At the HSE06 hybrid DFT level, O on the N site (O_N) (site 3 of 4) in monoclinic ordered Sc0.875Al0.125N (space group P2/m) (site fraction 1/16) (remark: doubtful: it includes the strain energy of another functional's geometry) shows an energy of substitution of -2.95 eV. At the HSE06 hybrid DFT level, triclinic In4Ga3PAs6 (space group P1) shows a theoretical width of the largest electronic gap close to EF of 0.793 eV and a theoretical energy separation between the highest filled and lowest empty states of 0.793 eV. At the r²SCAN+D3(BJ) level, monoclinic La4Ir2Rh (space group C2/m) shows a ΔEf of -0.71 eV per atom. At the r2SCAN meta-GGA level, a neutral Ag vacancy (V_Ag) (site 3 of 3) in tetragonal Sr2Ag4ZnSn3 (space group P-4m2) (30-atom supercell) shows an electronic density of states near the Fermi level (within about 0.4 eV) of 0.436 states/eV per atom.